Simulation summary

| compound | case | theory | remark | result |
|---|---|---|---|---|
| H-terminated Ge(111) (one H per top Ge atom) with 4.8 H per nm² replaced by I | reaction H(surface) + HI(g) → I(surface) + H2(g), 1.25 nm² cell | HSE06//r2SCAN+rVV10 | r2SCAN+rVV10 missed its lab check on metals | mean reaction energy (from zero up to this coverage) -0.65 eV; mean reaction energy (from 2.4 per nm² up to this coverage) -0.50 eV |
| OH-covered m-HfO$_2$(001) with 7.6 nm⁻² bridge-bonded OH, after one-for-one Cl-for-OH exchange of 1.9 OH nm⁻² | reaction OH(surface) + 1/2 Cl2(g) → Cl(surface) + 1/2 O2(g) + 1/2 H2(g), 1.05 nm² cell | rev-vdW-DF2//r2SCAN+rVV10 | not checked against measurements | mean reaction energy (from zero up to this coverage) 1.54 eV |
| AlN(10-10), with one NH2 on each top Al and one H on each top N, after adsorbing 4.3 HF per nm² | reaction HF(g) → HF(surface, split or whole), 0.93 nm² cell | rev-vdW-DF2//r2SCAN+rVV10 | not checked against measurements | mean reaction energy (from zero up to this coverage) -1.62 eV; mean reaction energy (from 2.2 per nm² up to this coverage) -1.50 eV |
| initially clean NiSi(010) (Pnma setting, b the shortest axis) after adsorption of 0.9 I/nm² | reaction 1/2 I2(g) → I(surface), 1.13 nm² cell | rev-vdW-DF2//r2SCAN+rVV10 | not checked against measurements; the starting surface has a lower form | mean reaction energy (from zero up to this coverage) -1.61 eV |
| initially clean, siloxane-terminated α-quartz SiO$_2$(0001) with 4.9 O/nm² replaced by F (2 F per O) | reaction O(surface) + 2 HF(g) → 2 F(surface) + H2O(g), 1.44 nm² cell | r2SCAN+rVV10 | not checked against measurements; a rebuilt layer, which a real surface needn't reach | mean reaction energy (from zero up to this coverage) -1.67 eV; mean reaction energy (from 3.5 per nm² up to this coverage) -1.74 eV |
| F-substituted β-Si$_3$N$_4$(0001) (rearranged, initially clean, 2.0 N replaced per nm², 3 F per replaced N) | reaction N(surface) + 3 HF(g) → 3 F(surface) + NH3(g), 1.50 nm² cell | r2SCAN+rVV10 | not checked against measurements; a rebuilt layer, which a real surface needn't reach; its edge-sharing tetrahedra may be unusually reactive | mean reaction energy (from zero up to this coverage) -9.27 eV; mean reaction energy (from 1.3 per nm² up to this coverage) -10.00 eV |
| O adsorbed on clean Al(100), coverage 18.9 nm⁻² | reaction H2O(g) → O(surface) + H2(g), 1.27 nm² cell | rev-vdW-DF2//r2SCAN+rVV10 | r2SCAN+rVV10 missed its lab check; a rebuilt layer, which a real surface needn't reach | mean reaction energy (from zero up to this coverage) -2.54 eV |
| Cl adsorbed on clean Cu(111), coverage 9.1 nm⁻² | reaction HCl(g) → Cl(surface) + 1/2 H2(g), 0.66 nm² cell | r2SCAN+rVV10 | this method missed its lab check | mean reaction energy (from zero up to this coverage) -0.97 eV |
| clean (101) surface of anatase TiO$_2$ with 5.2 O nm⁻² exchanged for Br at a ratio of 2 Br per O | reaction O(surface) + 2 HBr(g) → 2 Br(surface) + H2O(g), 1.16 nm² cell | rev-vdW-DF2//r2SCAN+rVV10 | not checked against measurements; a rebuilt layer, which a real surface needn't reach | mean reaction energy (from zero up to this coverage) -0.51 eV; mean reaction energy (from 3.4 per nm² up to this coverage) -0.01 eV |
| partially Cl-substituted Si(100)-(2×1) with one OH and one H per dimer and all OH on the same side of the row, 2.5 OH nm⁻² exchanged for Cl | reaction OH(surface) + HCl(g) → Cl(surface) + H2O(g), 1.18 nm² cell | RPBE//r2SCAN+rVV10 | r2SCAN+rVV10 missed its lab check on metals | mean reaction energy (from zero up to this coverage) -0.19 eV; mean reaction energy (from 1.7 per nm² up to this coverage) -0.17 eV |
| initially bare monoclinic ZrO2(-111), after replacing 0.8 O per nm² by 2 Br each | reaction O(surface) + Br2(g) → 2 Br(surface) + 1/2 O2(g), 1.33 nm² cell | HSE06//r2SCAN+rVV10 | not checked against measurements | mean reaction energy (from zero up to this coverage) -0.59 eV |
| rearranged form of amorphous Al2O3 with OH, after replacing 5.4 OH per nm² by Cl | reaction OH(surface) + HCl(g) → Cl(surface) + H2O(g), 1.11 nm² cell | rev-vdW-DF2//r2SCAN+rVV10 | not checked against measurements; a rebuilt layer, which a real surface needn't reach; one patch of a glass that a learned potential made | mean reaction energy (from zero up to this coverage) 0.06 eV; mean reaction energy (from 3.6 per nm² up to this coverage) 0.27 eV |